Calculated properties

monoclinic GaAlO<sub>3</sub> in Cm, no. 8 by DFT (r2SCAN) => mean atomic volume 13.1 Å3/atom
trigonal MoPt<sub>2</sub>Au<sub>2</sub> in P-3m1, no. 164 by MACE-MPA-0 (machine-learned potential) => mean atomic volume 16.5 Å3/atom